r2SCAN+rVV10 predicts that Gd2BiI2 (P-3m1) has a theoretical energy gap including spin-orbit interaction of 0.00 eV.